* AlMe2(OiPr) adsorbed on bare Cu(111), coverage 0.67 per nm², intact: rev-vdW-DF2 closest bonding distance of adsorbate O to surface Cu 2.04 Å